According to DFT-HSE06, the Si_i defect in zinc-blende InP (F-43m) (defect charge of +2) has a nearest-neighbor Si–P distance (4 P atoms) of 2.45 Å, a Si–P bond-stretching stiffness for each of the 4 P atoms closest to Si of 1.9 eV/Å², a nearest-neighbor Si–In distance (6 In atoms) of 3.14 Å and a Si–In bond-stretching stiffness for each of the 6 In atoms closest to Si of 2.4 eV/Å².